Simulation summary

Calculations on fcc Rh Σ7 (321)[-111] symmetrical tilt boundary containing Al (areal solute density 1/0.81 nm⁻²) with RPBE (remark: the same calculation in r2SCAN missed its lab check) yield a solute binding energy at the most stable site relative to a substitutional site in bulk Rh, negative if bound of -0.14 eV.